Computed values

ScHgRbF6 (space group P312, no. 149) | SevenNet-0 (machine-learned potential) | isotropic shear modulus μ (Hill approximation): 9.04 GPa | E_Hill: 24.06 GPa | elastic modulus C11: 49.47 GPa | elastic modulus C12: 32.44 GPa | elastic modulus C13: 12.30 GPa | elastic modulus C33: 24.82 GPa
MgHg4Se4Te (space group Imm2, no. 44) | MACE-MPA-0 (machine-learned potential) | isotropic shear modulus μ (Hill approximation): 13.80 GPa | E_Hill: 36.97 GPa | polycrystalline Poisson's ratio ν (Hill average): 0.340 | longitudinal wave velocity of the polycrystalline aggregate: 2.922 km s⁻¹ | transverse elastic wave velocity in the polycrystal: 1.439 km s⁻¹ | elastic Debye temperature θD: 152.1 K
AlGa2N2P (space group P3m1, no. 156) | PET-MAD-S 1.6 (machine-learned potential) | isotropic shear modulus μ (Hill approximation): 72.76 GPa | E_Hill: 186.8 GPa | elastic modulus C11: 230.9 GPa | elastic modulus C12: 89.25 GPa | elastic modulus C13: 94.23 GPa | elastic modulus C33: 282.5 GPa
Ag3Cs3As2 (space group R-3m, no. 166) | PET-OMAD-S (machine-learned potential) | isotropic shear modulus μ (Hill approximation): 7.99 GPa | E_Hill: 21.19 GPa | elastic modulus C11: 31.89 GPa | elastic modulus C12: 10.26 GPa | elastic modulus C13: 15.28 GPa | elastic modulus C33: 39.62 GPa
YPSe4 (space group P-1, no. 2) | rVV10 | isotropic shear modulus μ (Hill approximation): 11.28 GPa | E_Hill: 29.14 GPa | polycrystalline Poisson's ratio ν (Hill average): 0.292
NbZnLaCaO6 (space group P1, no. 1) | DFT (PBEsol) | isotropic shear modulus μ (Hill approximation): 52.89 GPa | E_Hill: 142.2 GPa | polycrystalline Poisson's ratio ν (Hill average): 0.345 | longitudinal wave velocity of the polycrystalline aggregate: 6.170 km s⁻¹ | transverse elastic wave velocity in the polycrystal: 3.005 km s⁻¹
Y2Al2Se (space group R-3m) | DFT (PBEsol) | isotropic shear modulus μ (Hill approximation): 48.73 GPa | E_Hill: 120.0 GPa | elastic modulus C11: 161.0 GPa | elastic modulus C12: 49.41 GPa | elastic modulus C13: 46.41 GPa | elastic modulus C33: 89.94 GPa
Ni2V (space group Cmcm, no. 63) | SevenNet-0 (machine-learned potential) | isotropic shear modulus μ (Hill approximation): 59.50 GPa | E_Hill: 163.9 GPa | polycrystalline Poisson's ratio ν (Hill average): 0.378 | longitudinal wave velocity of the polycrystalline aggregate: 6.077 km s⁻¹ | transverse elastic wave velocity in the polycrystal: 2.695 km s⁻¹ | elastic Debye temperature θD: 402.7 K